Simulation summary

Task: estimate the r2SCAN-D4//ωB97X-D3(BJ) result for the gas-phase dissociative ionization e⁻ + GeMe2Cl → GeMeCl + CH3⁺ + 2 e⁻ (remark: not checked against measurements).
Answer: 0 K thermochemical threshold energy 11.85 eV

Q: What does rev-vdW-DF2 give for the elementary step AlHI* → AlI* + H* at the Al/Ir-terminated (110) surface of IrAl (remark: this method missed its lab check; a bond is so stretched that an adsorbate may be little more than its pieces)?
A: The forward activation barrier from the adsorbed reactant is 0.12 eV.

Q: What does r2SCAN+rVV10 give for the band of the bend of GeH bonded to three Si (2 modes per cell) at the reacting site after the step SiH4(g) → SiH3* + H* (at neighbouring atoms of two dimers in one row (bare Ge and bare Ge)) on adsorbate-free Si(001)-(2x1) (2.4 nm² cell) (remark: not checked against measurements; this method's intensities are noisy on Si and Ge, and weak ones by twofold or more; the product may have lower forms)?
A: The absolute IR intensity A per cell (E-field perpendicular to the surface) is 0.4 km/mol.

Q: What does transition-state theory on rev-vdW-DF2//r2SCAN+rVV10 give for MoOF4 adsorbed on H/O/TiN(111) with a full O layer on the next-layer N sites and an H:O ratio of 1:3, H sitting on O (0.93 nm² cell, gas at 10 Pa) (remark: not checked against measurements; crowded by its periodic images; the adsorbed molecule is an ion)?
A: The lg θ$_{eq}$ for molecular adsorption at 250 °C, with no reactions considered is -0.4.

Task: estimate the rev-vdW-DF2 result for Al(CH$_{3}$)$_{3}$/Cu(111) (remark: this method missed its lab check on binding energies).
Answer: ΔG of adsorption at 200 °C and a pressure of 10 Pa, harmonic adsorbate model 0.44 eV, ΔG of adsorption at 300 °C and a pressure of 10 Pa, harmonic adsorbate model 0.68 eV and ΔG of adsorption at 400 °C and a pressure of 10 Pa, harmonic adsorbate model 0.93 eV

Q: What does optB88-vdW//rev-vdW-DF2 give for the reaction H2* → 2 H* on Al-terminated θ-CuAl2(001) precovered with 9.6 Cl per nm² (1.46 nm² cell) (remark: not checked against measurements; the surface itself rearranges; the layer has a lower arrangement that the search missed; may include a further rebuilding of the surface)?
A: The surface reaction energy ΔE, each adsorbate in its own cell is -0.42 eV.

Task: estimate the r2SCAN-D4//PBE0-D3(BJ) result for the gas-phase reaction BH2N(C(CH3)(NCH(CH3)2))(CH(CH3)2) → CH3CH(CH3)NC(CH3)NC(CH3)CH3 + BH3 (remark: not checked against measurements).
Answer: molar reaction enthalpy at 298 K 241.2 kJ mol⁻¹

Task: estimate the rev-vdW-DF2 result for *COOH → *CO$_{2}$ + *H over Ru(10$\bar{1}$5).
Answer: length of the breaking O-H bond in the transition state 1.41 angstrom, magnitude of the imaginary frequency at the transition state in the rigid-slab approximation 1197 cm⁻¹, net QTAIM charge on the adsorbate in the transition state -0.72 e and zero-point energy contribution to the forward activation barrier -0.23 eV

Task: estimate the optB88-vdW//r2SCAN+rVV10 result for WCl5 adsorbed on amorphous SiO2 with 4.1 OH per nm² (1.45 nm² cell) (remark: not checked against measurements; one patch of a glass that a learned potential made; the slab has a lower form).
Answer: molecular ΔE$_{ads}$ (negative for binding) -1.15 eV

Task: estimate the DFT (r2SCAN) result for an In atom (bonded to 5 O; 3.73 Å from the defect) at an O vacancy holding one H (charge +1; as H on metal; the missing O was bonded to 1 In, 1 Ga and 2 Zn; nearest metals Zn at 1.9 Å, Zn at 2.0 Å, Ga at 2.9 Å, Ga at 3.0 Å and In at 3.7 Å) in amorphous multicomponent oxide with In, Ga and Zn cations in a mole ratio of 4:2:3 (remark: not checked against measurements; a learned potential made the glass; includes a lasting rearrangement of the glass; without the cell's charged background, about 0.2 eV higher per unit of positive charge; with the core hole its sign may differ).
Answer: In 1s XPS binding energy shift (initial-state approximation) referenced to the mean of all In sites in the defect-free film 0.67 eV and initial-state chemical shift of the In 1s XPS binding energy from the same atom's defect-free value 0.04 eV

Q: What does PBEsol on r2SCAN+rVV10 geometries give for oxygen-deficient Al-doped rutile TiO$_{2}$ (2 Ti-site Al and 1 O vacancy in 8 f.u.) (lowest arrangement found, (110) film at -1% biaxial strain, space group Cm, the ideal rutile cell's axes a ≤ b) (remark: not checked against measurements)?
A: The a-axis Born effective charge averaged over the O atoms is -2.51 e, the mean Born charge of oxygen in the b direction is -2.51 e and the mean oxygen Born dynamical charge along c is -3.00 e.

Q: What does PBEsol ΔSCF on r2SCAN+rVV10 geometries give for a surface Al atom (bonded to 3 O, and to F of the adsorbate; 0.5 Å above the adsorbate-free surface's top heavy atom) beside reacted MoF6 (split into F4Mo (on Al and O) and 2 × F (on Al)) on clean α-Al$_{2}$O$_{3}$(0001) surface (coverage 0.73 per nm²) (remark: its lab check passed, but had no case like this; other products may be lower)?
A: The ΔBE(Al 2p3/2) vs. the substrate peak is -0.16 eV.

Task: estimate the rev-vdW-DF2 result for NH$_{3}$ adsorbed on the Co/Si-terminated CoSi(100) surface (remark: this method missed its lab check).
Answer: adsorption energy E$_{ads}$ (negative = bound) -1.23 eV

Q: What does DLPNO-CCSD(T)/CBS//B3LYP-D4 plus ωB97M-V/SMD solvation give for the aqueous reaction H2O + Ge(OH)3(NHGe(OH)3) → Ge(OH)3(NH2) + Ge(OH)4 (undissociated molecules at 1 mol/L in pure water, no explicit solvent) (remark: checked against only a few measurements)?
A: The Δ$_{r}$G(25 °C) is -20.7 kJ mol⁻¹.

Task: estimate the HSE06 ΔSCF on r2SCAN geometries result for an O atom (neighbours Ga at 1.82 Å (which has 3 O), Ga at 1.84 Å (4 O); 2.78 Å from the defect) at an O vacancy (charge 0; the missing O was bonded to 1 In and 2 Ga; nearest metals Ga at 1.6 Å, Ga at 1.7 Å, In at 2.0 Å, Ga at 3.0 Å and Ga at 3.3 Å) in amorphous multicomponent oxide with In, Ga and Zn cations in a mole ratio of 1:4:1 (remark: not checked against measurements; a learned potential made the glass).
Answer: oxygen 1s core-level binding energy minus its mean value in the film without defects -0.48 eV

Q: What does r2SCAN+rVV10 give for antipolar o-ZrO$_{2}$ (Pbca) with 6.25% Y cation substitution compensated by 1.56% vacancies on the O sublattice (clamped to the polar phase's (111) plane at +3% biaxial strain, in its own lowest orientation, one quasi-random Zr30Y2O63 cell)?
A: The mean Bader net atomic charge on yttrium is 2.25 e, the mean Bader net atomic charge on zirconium is 2.69 e and the mean Bader net atomic charge on oxygen is -1.35 e.

Q: What does hybrid DFT (HSE06) give for a nitrogen-on-silicon antisite (NSi) in β-silicon nitride (net spin 0 μB at charge -3 and 1 μB at charge -4, in a metastable form at charge -3) (remark: one charge is never the lowest (negative U); the same atoms are lower as another defect; an unsure charge correction)?
A: The transition level ε(3-/4-) measured from the VBM is 4.30 eV and the transition level ε(3-/4-) measured down from the CBM is 1.47 eV.

Q: What does B2GP-PLYP-D3(BJ)//ωB97X-D3(BJ) give for the gas-phase dissociative ionization e⁻ + Ti(OEt)4 → Ti(OEt)3 + OEt⁺ (rearranged) + 2 e⁻ (remark: not checked against measurements)?
A: The 0 K thermochemical threshold energy is 10.47 eV.

Q: What does HSE06 ΔSCF on r2SCAN geometries give for a carbon–vacancy defect pair (CS–VW) in 2H-tungsten disulphide (space group P6$_{3}$/mmc, #194) (2H polytype, at the measured lattice, charge -2, atom: S with 1 C at 1.79 Å and 2 W at 2.42 to 2.43 Å, 1.8 Å from the defect) (remark: such values missed their lab check, which had only other elements)?
A: The S 2p core-level shift (CLS) referenced to the ideal bulk crystal is -0.19 eV.

Q: What does hybrid DFT (HSE06) give for a boron–fluorine defect pair (BC–FC) in 4H-silicon carbide (space group P6$_{3}$mc, #186) (4H polytype, charge +1, spin 1/2, on the quasi-cubic site of C and the quasi-cubic site of C, about C1 symmetry, nucleus: Si with 3 C at 1.84 to 1.86 Å, with the most spin) (remark: this charge is never the stable one; the isotropic part lacks core polarization)?
A: The isotropic hyperfine constant a(²⁹Si) is -168 MHz and the ²⁹Si anisotropic hyperfine parameter b (with A∥ = a + 2b) is -44.6 MHz.

Task: estimate the HSE06 on r2SCAN geometries result for an In atom (bonded to 5 O at 2.04 to 2.20 Å) in amorphous InGaZnO4 of low density (4.75 g/cm³) (defect-free, quenched sample 6) (remark: such values missed their lab check, which had only other elements; a learned potential made the glass).
Answer: nuclear quadrupole interaction constant C_Q(¹¹⁵In) -163 MHz

Q: What does PBEsol ΔSCF on r2SCAN+rVV10 geometries give for an O atom (in CO; bonded to C, and to W of the surface) of the adsorbed product of the step Ru(dmbd)(CO)3 → Ru(dmbd)(CO)2* + CO* (dmbd = 2,3-dimethylbutadiene) on bare W(110) (coverage 0.88 per nm²) (remark: not checked against measurements; the product may have lower forms)?
A: The shift in oxygen 1s binding energy, after addition of the substrate's work function before adsorption, from that of oxygen bonded to carbon in Ru(dmbd)(CO)$_{3}$ vapour is -3.02 eV.

Q: What does rev-vdW-DF2//r2SCAN+rVV10 give for Ru(EtCp)2 adsorbed on bare bixbyite In2O3(111) (coverage 0.56 per nm², intact) (remark: not checked against measurements)?
A: The adsorption energy (negative if bound) is -1.08 eV.

Q: What does HSE06-D3(BJ)//r2SCAN+rVV10 give for the reaction C3H9Si* + H2O → C3H10OSi + H* at a full inhibitor layer of methoxytrimethylsilane (bound by SiMe3(OMe) + H* → SiC3H9* + CH4O; 2.5 per nm²) on a-HfO$_{2}$ slab with 6.7 surface OH per nm² (1.19 nm² cell) (remark: r2SCAN+rVV10 missed its lab check on layers' densities and losses; one patch of a glass that a learned potential made)?
A: The E$_{TS}$ − E$_{IS}$, with the adsorbed state as initial state (IS) is 2.09 eV, the apparent activation energy relative to the separated reactants is 1.21 eV, the adsorbed-product state energy with respect to the isolated reactants is -0.21 eV, the reaction energy from the separated reactants to the separated products is 0.58 eV and the reaction energy for desorption of the gaseous product is 0.79 eV.

Q: What does DFT (r2SCAN) give for Zr on Ti's site in TiAl3 (space group I4/mmm) (rich limits set by the pure elements or spontaneous vacancies, ignoring other compounds) (remark: not checked against measurements)?
A: The solution energy of Zr under Ti-rich conditions, relative to bulk Zr is -0.07 eV and the solution energy of Zr under Al-rich conditions, relative to bulk Zr is -1.81 eV.

Q: What does DFT (r2SCAN) give for monoclinic P21/c HfO$_{2}$ with 3.12% cation-site Ba doping and 1.56% of O sites vacant for charge compensation (clamped to the polar phase's (001) plane at 0% biaxial strain, in its own lowest orientation, one quasi-random Hf31BaO63 cell) (remark: not checked against measurements)?
A: The average low-frequency dielectric constant at constant strain is 18.1, the ε$_{⊥}$ at constant strain (long axis ∥ film normal, twofold axis in the film plane) is 15.6, the average ion-clamped dielectric constant ε$_{∞}$ is 4.56, the smallest principal component of the clamped static dielectric tensor is 15.1, the middle eigenvalue of the static dielectric tensor at fixed strain is 19.4 and the largest principal static ε$_{r}$ at constant strain is 19.8.

Q: What does r2SCAN-D4//PBE0-D3(BJ) give for the gas-phase reaction Ta(OMe)5 → TaH(OMe)4 + HCHO (remark: not checked against measurements; the saddle lies below the separated products)?
A: The single-step enthalpy barrier at 298 K is 204.8 kJ mol⁻¹.

Task: estimate the HSE06-D3(BJ)//r2SCAN+rVV10 result for an inhibitor layer of aniline (bound by aniline + OH* → C6H6N* + H2O) on native oxide of Co metal (wurtzite CoO(0001) model, 5.7 bridging OH groups per nm²) (1.40 nm² cell) (remark: r2SCAN+rVV10 missed its lab check on layers' densities and losses).
Answer: mean reaction energy of the molecules added between 0 and 0.7 per nm² -0.02 eV, mean reaction energy of the molecules added between 0.7 and 1.4 per nm² -0.08 eV, mean reaction energy of the molecules added between 1.4 and 2.1 per nm² -0.13 eV, mean reaction energy of the molecules added between 2.1 and 2.8 per nm² -0.12 eV, mean reaction energy of the molecules added between 2.8 and 3.6 per nm² 0.20 eV and mean reaction energy of the molecules added between 3.6 and 4.3 per nm² 0.56 eV

Task: estimate the r2SCAN+rVV10 + spin-orbit coupling result for NO substituting for S in freestanding monolayer 2H-MoS$_{2}$ (remark: the same atoms are lower as another defect; such values missed their lab check).
Answer: transition level ε(+/0) measured from the VBM -0.19 eV, transition level ε(+/0) measured down from the CBM 1.92 eV, (+1/0) transition level referenced to vacuum -6.32 eV, transition level ε(0/-) measured from the VBM 0.93 eV, transition level ε(0/-) measured down from the CBM 0.79 eV and (0/-1) transition level referenced to vacuum -5.19 eV

Task: estimate the LAK on r2SCAN geometries result for cubic SiC (3C, F-43m) with 3.7% of the carbon atoms replaced by nitrogen (1.8×10²¹ cm⁻³) (periodic array of neutral dopants, at the undoped r2SCAN lattice, no spin-orbit coupling) (remark: not checked against measurements).
Answer: number of free electrons per dopant atom 1

Task: estimate the DD-RSH-CAM result for Rh on Si's site in Si2ON2 (space group Cmc21).
Answer: lower end of the stable charge-state range -4 e

Q: What does B2GP-PLYP-D3(BJ)//ωB97X-D3(BJ) give for the dissociation of an isolated Sn(allyl) molecule into atomic tin and an allyl radical (remark: not checked against measurements; an atom's spin-orbit lowering may be too small)?
A: The dissociation energy at 0 K is 2.10 eV.